Simulation summary

Formula & Symmetry & Case & Functional & Result \\
\hline
CdMnAu2 & Fm-3m, No. 225 & - & r2SCAN & computed band gap Eg 0.0 eV \\
PtCo4Pd & P3m1, No. 156 & - & PBEsol+DMFT & maximum long-time d-shell magnetic moment in the paramagnetic phase 1.164 μ_B; maximum equal-time d-shell moment 1.751 μ_B; quasiparticle mass enhancement 1/Z 2.524 \\
spinel cadmium aluminate & - & pressure: 4 GPa & r2SCAN & G_VRH 72.08 GPa; Hill-averaged Young's modulus 194.4 GPa; elastic stiffness coefficient c11 267.1 GPa; elastic stiffness coefficient c12 187.5 GPa; elastic stiffness coefficient c44 107.2 GPa \\
InAl2As3 & Imm2, No. 44 & +1% axial strain in the [001] direction & PBEsol & distance from As to its farthest first-shell neighbor 2.639 Å; mean strain normal to the load axis -0.337 % \\
Ca6SnSiO2 & P4/mmm, No. 123 & -2.4% (110) biaxial strain & PBEsol & strain energy 12.04 meV/atom; average in-plane normal stress (+ tensile, − compressive) -3.923 GPa \\
Ga4AlBAs6 & P3m1 & on the lattice of Ga4AlBP6 & evGW@r2SCAN & computed direct band gap 1.131 eV \\
In4GaP4As & I-4m2, No. 119 & - & GFN1-xTB (tight binding) & atomic volume 26 Å³/atom \\
ordered Ta0.5Nb0.5C & P3m1, No. 156 & in the unit cell of TaNbN2 & r2SCAN & computed band gap Eg 0.0 eV \\